Simulation summary

We ran r2SCAN+rVV10 on a single molybdenum adatom on W(110) whose surface layer is a quarter Pt (remark: this method missed its lab check on metal adatoms; the added element's arrangement is assumed) and found that its E_ads (vs. isolated atom, negative = bound) is -5.235 eV.

When a single Cu adatom on Cu(110) under 3% of biaxial tension is calculated with RPBE (remark: the same calculation in r2SCAN+rVV10 missed its lab check on metal adatoms), the E_ads (vs. isolated atom, negative = bound) is -2.806 eV.

We ran RPBE on an isolated Mo adatom on Ru(0001) under 3% biaxial tensile strain (remark: the same calculation in r2SCAN+rVV10 missed its lab check on metal adatoms) and found that its E_ads (vs. isolated atom, negative = bound) is -4.989 eV.

When a single Zn adatom on Mo(110) is calculated with PBEsol (remark: the same calculation in r2SCAN+rVV10 missed its lab check on metal adatoms), the E_ads (vs. isolated atom, negative = bound) is -1.814 eV.